Simulation summary

| compound | space group | method | shear modulus [GPa] | Young's modulus [GPa] | observed |
|---|---|---|---|---|---|
| In2MoO6 | P42/mnm, no. 136 | r2SCAN+rVV10 | 72 | 191 | - |
| Sb | Im-3m | r2SCAN+rVV10 | 21 | 57 | Sb (R-3m): shear modulus = 19.61 GPa (polycrystal, 298 K), Young's modulus = 78 GPa (293 K) |
| Rb2Zn3SiP4 | C222, no. 21 | r2SCAN+rVV10 | 24 | 61 | - |
| PuB2C | R-3m, no. 166 | r2SCAN meta-GGA | 124 | 296 | - |
| Ce2NiPtSn2 | Pmc21, no. 26 | r2SCAN meta-GGA | 38 | 98 | - |
| V4O9 | Pnma, no. 62 | r2SCAN meta-GGA | 48 | 127 | - |
| Ti2NbBi | P4/mmm, no. 123 | r2SCAN meta-GGA | 62 | 161 | - |
| Sr5Bi3O | Pnma, no. 62 | r2SCAN+rVV10 | 17 | 44 | - |
| NiNb2O4(SeO3)2 | P-1, no. 2 | r2SCAN+U | 45 | 110 | - |
| Ti2Ag | I4/mmm, no. 139 | r2SCAN meta-GGA | 49 | 130 | - |
| Hf6ON2 | P-31m, no. 162 | r2SCAN meta-GGA | 126 | 310 | - |
| Sr3PrMn2O8 | Amm2, no. 38 | r2SCAN meta-GGA | 80 | 204 | - |
| SmCu4Ag | F-43m | r2SCAN meta-GGA | 39 | 106 | - |
| CuInGeSe4 | I-4, no. 82 | r2SCAN+rVV10 | 20 | 52 | - |
| GaTiOF5 | P1, no. 1 | r2SCAN meta-GGA | 45 | 89 | - |
| VAl12 | Im-3, no. 204 | r2SCAN meta-GGA | 52 | 132 | - |
| HfGe2 | P6222, no. 180 | r2SCAN meta-GGA | 95 | 227 | - |
| Ge5Te6 | C2/m, no. 12 | r2SCAN meta-GGA | 14 | 38 | - |
| SrAl2H2 | P-3m1, no. 164 | r2SCAN meta-GGA | 40 | 92 | - |
| Mn2GaPaO6 | R3, no. 146 | r2SCAN meta-GGA | 42 | 114 | - |
| Ag5Au5Zn2 | C2/m, no. 12 | r2SCAN meta-GGA | 24 | 68 | - |
| GdCo3ZnB | P6/mmm, no. 191 | r2SCAN meta-GGA | 57 | 150 | - |
| TaV4Sb4 | I4/m, no. 87 | r2SCAN+rVV10 | 50 | 118 | - |
| YRuCu | Pnma, no. 62 | r2SCAN meta-GGA | 35 | 95 | - |